{"compound": "parallel CdCl2/ZrSe2 bilayer (CdCl2 on top) halfway between AbC AbC and AbC BcA stacking", "system": "stacking order: bottom → top, anions: uppercase, in-plane lattices: strained to match", "method": "optB86b-vdW", "remark": "not checked against measurements; sensitive to the choice of valence shells", "E − E(AbC AbC) [meV per unit cell]": 18.73, "vertical separation between the closest atomic planes of neighboring layers [Å]": 3.166}